{"formula": "diffusion of the interstitial F along the Σ5 (210)[001] symmetric tilt grain boundary in fluorite NiSi2", "xc": "DFT-PBEsol", "remark": "not checked against measurements; some host atoms leave their sites in the lowest form", "segregation energy referenced to the identical defect in bulk NiSi₂ (negative values favor segregation) [eV]": -1.70}